DFT results

## RuOsP4 (space group P2/m)
r2SCAN results
K/μ: 1.31
longitudinal wave speed c_L: 7.39 km/s
v_t: 4.55 km/s
average sound speed v_avg: 5.02 km/s
Debye temperature θ_D: 610 K
glass limit of κ_lat: 1.5 W/(m K)